Simulation summary

According to a mean-field microkinetic model on RPBE//rev-vdW-DF2 (worse than guessing on published processes), the CpNiNO/Si2H6 thermal ALD process for NiSi on Ni/Si-terminated NiSi(111) (doses: 10 Pa for 2 s then 100 Pa for 10 s, with 5 s purges) (remark: this model missed its lab check; the model has no sink for the precursor's carbon, so any that stays limits growth; saturation is unsure, as dense layers rebuild the surface; no growth of NiSi, with solid Si3N4 favoured; that may be false, as this functional puts deposition too far uphill) has a net Ni growth per cycle (100 °C) of 0.00 atoms/nm² and a net Si growth per cycle (100 °C) of 0.00 atoms/nm².
At the a mean-field microkinetic model on r²SCAN+rVV10//rev-vdW-DF2 (worse than guessing on published processes) level, thermal ALD of Ni2Si on Ni-terminated δ-Ni2Si(100) (axes b < a < c) from Ni(iPr-dad)2, then SiHCl3, then H2 (doses: 10 Pa for 2 s then 100 Pa for 10 s then 100 Pa for 10 s, with 5 s purges, iPr-dad: 1,4-diisopropyl-1,4-diazabutadiene) (remark: this model missed its lab check; growth from the precursor alone may be false; the model has no sink for the precursor's carbon, so any that stays limits growth; some by-products' volatility is assumed; no growth of Ni2Si, with solid Si3N4 favoured; that may be false, as this functional puts deposition too far uphill; not yet steady) shows a net Ni growth per cycle (100 °C) of 0.00 atoms/nm² and a net Si growth per cycle (100 °C) of 0.00 atoms/nm².